β-Si3N4(0001) with 6.0 NH2 and 6.0 NH per nm², N atom (in C10H24N3W; bonded to 2 C and W) of the adsorbed product of the step N-H* + W(NtBu)2(NMe2)2 → N-W(NtBu)2(NMe2)* + HNMe2, coverage 0.67 per nm² / r²SCAN ΔSCF on r²SCAN+rVV10 geometries (remark: not checked against measurements; the product may have lower forms) / core-level N 1s binding-energy shift (relative to N bonded to 2 C and W in gaseous W(NtBu)2(NMe2)2) -0.77 eV / initial-state part of the N 1s shift (relative to N bonded to 2 C and W in gaseous W(NtBu)2(NMe2)2) 0.02 eV / final-state (screening) part of the N 1s shift (relative to N bonded to 2 C and W in gaseous W(NtBu)2(NMe2)2) -0.79 eV